DFT results

* IrSi2 in Fm-3m: r2SCAN meta-GGA cell volume per atom 15.2 Å³/atom